Computed values

rev-vdW-DF2//r2SCAN+rVV10 run on bare TiN(100), bis(ethylcyclopentadienyl)ruthenium adsorbed on a full inhibitor layer of pentanenitrile (bound by BuCN → C5H8N* + ½ H2; 2.8 per nm²), less one molecule per cell,, 1.78 nm² cell (remark: not checked against measurements; its electronic state is in doubt) finished: molecular adsorption energy (negative if bound) = -1.25 eV
optB88-vdW//r2SCAN+rVV10 run on bare Cu(111), (cyclopentadienyl)trimethoxohafnium adsorbed on a full inhibitor layer of acetylacetone (enol) (bound by Hacac → C5H7O2* + ½ H2; 2.7 per nm²), less one molecule per cell,, 1.48 nm² cell (remark: not checked against measurements; the inhibitors move aside, over an unknown barrier) finished: molecular adsorption energy (negative if bound) = -0.81 eV
r2SCAN+rVV10 run on Si₀.₅Ge₀.₅(100) with OH on the Si end and H on the Ge end of each dimer, placed on alternate sides of the row, HfCl4 adsorbed, 1.22 nm² of surface per supercell (remark: not checked against measurements; one random arrangement of the alloy) finished: molecular adsorption energy (negative if bound) = -1.21 eV
rev-vdW-DF2//r2SCAN+rVV10 run on amorphous HfO2 with 6.7 OH per nm², HfCl4 adsorbed on a full inhibitor layer of benzotriazole (bound by benzotriazole + OH* → C6H4N3* + H2O; 4.2 per nm²), less one molecule per cell,, 1.19 nm² cell (remark: not checked against measurements; it binds more strongly between the inhibitors; one patch of a glass that a learned potential made) finished: molecular adsorption energy (negative if bound) = -0.88 eV
r2SCAN+rVV10 run on amorphous SiO₂ with 4.1 OH per 100 Å² of surface, MoCl5 adsorbed on a full inhibitor layer of phenol (bound by phenol + OH* → C6H5O* + H2O; 4.1 per nm²), 1.45 nm² of surface per supercell (remark: not checked against measurements; one patch of a glass that a learned potential made; the slab has a lower form) finished: molecular adsorption energy (negative if bound) = -0.69 eV
optB88-vdW//r2SCAN+rVV10 run on W-terminated WC(0001), bare, Mo(CO)6 adsorbed, 0.88 nm² of surface per supercell (remark: not checked against measurements) finished: molecular adsorption energy (negative if bound) = -4.43 eV
optB88-vdW//r2SCAN+rVV10 run on clean Rh(111) surface, bis(ethylcyclopentadienyl)ruthenium adsorbed on a full inhibitor layer of aniline (bound by aniline → C6H6N* + ½ H2; 3.0 per nm²), less one molecule per cell,, 0.99 nm² of surface per supercell (remark: not checked against measurements; its electronic state is in doubt; r2SCAN+rVV10's magnetism here may be an artefact) finished: molecular adsorption energy (negative if bound) = -1.23 eV
r2SCAN+rVV10 run on clean Co(0001) surface, dicarbonyl(cyclopentadienyl)cobalt adsorbed, 0.84 nm² of surface per supercell finished: molecular adsorption energy (negative if bound) = -2.72 eV
HSE06-D3(BJ)//r2SCAN+rVV10 run on germanium (100) surface, 2×1 dimer reconstruction, with one hydrogen atom on each dimer atom, Si2H6 adsorbed, 1.28 nm² of surface per supercell (remark: not checked against measurements) finished: molecular adsorption energy (negative if bound) = -0.56 eV
ωB97M-V//r2SCAN+rVV10 run on amorphous MoO3 with 4.1 OH per nm² (a model of molybdenum's native oxide), MoO2Cl2 adsorbed on a full inhibitor layer of acetic acid (bound by AcOH + OH* → C2H3O2* + H2O; 4.1 per nm²), 1.46 nm² cell (remark: not checked against measurements; a structure isn't fully relaxed; one patch of a glass that a learned potential made; the reference layer relaxed to a lower form) finished: molecular adsorption energy (negative if bound) = -0.75 eV
optB88-vdW//r2SCAN+rVV10 run on amorphous Si3N4 with 4.3 NH2 and 4.3 NH per nm², HfCl4 adsorbed on a full inhibitor layer of octylphosphonic acid (bound by OctPO3H2 + NH2* → PC8H18O3* + NH3; 4.3 per nm²), 1.16 nm² cell (remark: not checked against measurements; one patch of a glass that a learned potential made; the slab has a lower form) finished: molecular adsorption energy (negative if bound) = -0.57 eV
optB88-vdW//r2SCAN+rVV10 run on amorphous WO₃ with 4.1 OH/nm² (model of the native oxide on W), MoCl5 adsorbed on a full inhibitor layer of trimethoxy(propyl)silane (bound by Si(nPr)(OMe)3 + H* → SiC5H13O2* + CH4O; 2.0 per nm²), 1.46 nm² of surface per supercell (remark: not checked against measurements; one patch of a glass that a learned potential made) finished: molecular adsorption energy (negative if bound) = -0.72 eV
optB88-vdW//r2SCAN+rVV10 run on clean C54-TiSi₂(001), MoCl5 adsorbed on a full inhibitor layer of ethanol (bound by EtOH → C2H5O* + H*; 5.1 per nm²), less one molecule per cell,, 1.57 nm² of surface per supercell (remark: not checked against measurements; the slab has a lower form) finished: molecular adsorption energy (negative if bound) = -2.50 eV
r2SCAN+rVV10 run on clean Mo(110) surface, MoCl5 adsorbed on a full inhibitor layer of phenylphosphonic acid (bound by PhPO3H2 → PC6H6O3* + ½ H2; 2.0 per nm²), 1.54 nm² of surface per supercell (remark: not checked against measurements; the adsorbed precursor is ionized, so this holds only at about one per cell) finished: molecular adsorption energy (negative if bound) = -2.85 eV
rev-vdW-DF2//r2SCAN+rVV10 run on bare W(110), AlCl3 adsorbed on a full inhibitor layer of butanethiol (bound by BuSH → C4H9S* + ½ H2; 6.1 per nm²), less one molecule per cell,, 1.48 nm² cell (remark: not checked against measurements; it binds more strongly between the inhibitors; the reference layer relaxed to a lower form) finished: molecular adsorption energy (negative if bound) = -0.41 eV
optB88-vdW//r2SCAN+rVV10 run on clean Ta(110) surface, MoF6 adsorbed, 1.23 nm² of surface per supercell (remark: not checked against measurements; the adsorbed molecule has a nearly broken bond) finished: molecular adsorption energy (negative if bound) = -3.41 eV